Calculated properties

pristine ruthenium (0001) substrate, surface Ru atom (bonded to 9 Ru, and to N of the adsorbate; 0.1 Å above the adsorbate-free surface's top heavy atom; one of 2 alike) beside intact adsorbed N2O, areal coverage of 0.99 per square nanometer by PBEsol ΔSCF on r2SCAN+rVV10 geometries (remark: at best metastable, as a reacted form is lower) → core-level Ru 3d5/2 binding energy (from the Fermi level, calibrated to one measured line) 279.84 eV, core-level Ru 3d5/2 binding-energy shift (relative to the substrate's own line) -0.15 eV